Simulation summary

Formula	Symmetry	Case	Theory	Remark	Result
monoclinic Pb3 S1 Se1 Te1	C2/m, #12	-	hybrid DFT (HSE06)	-	calculated band gap 0.7 eV
hexagonal titanium monosulphide (TiS)	P-6m2, #187	-	GFN1-xTB (tight binding)	-	density of states within about 0.4 eV of the Fermi level 2.779 states/eV per atom
monoclinic Al5 Pt11	P2/m, #10	Pd on the Pt site (site 1 of 7), substitution level 1/22	hybrid DFT (HSE06)	doubtful: it includes the strain energy of another functional's geometry	substitution energy 0.1 eV
monoclinic Ba3 Bi4 Sc2	C2/m, #12	neutral missing Ba atom (3-fold site), 27-atom supercell, elemental reference states	r2SCAN+rVV10	doubtful: it includes the strain energy of another functional's geometry	formation energy 4.2 eV
hexagonal Ge3 O1 Ti5	P6<sub>3</sub>/mcm, #193	neutral missing Ge atom, 36-atom supercell, elemental reference states	hybrid DFT (HSE06)	doubtful: it includes the strain energy of another functional's geometry	formation energy 3.6 eV
BaAlSiF	P4/nmm	neutral Si vacancy, 32-atom cell	hybrid DFT (HSE06)	doubtful	net spin moment of the cell 0.500 μB; largest spin moment on one atom 0.018 μB
triclinic S2 Sb6 Se4 Te3	P1, #1	neutral missing S atom (site 1 of 2), 30-atom supercell, elemental reference states	rev-vdW-DF2	-	formation energy 1.9 eV
Rb2NiSb2	Cmcm	(100) surface, 14.7 Å film	DFT (r2SCAN)	-	ionization energy 2.6 eV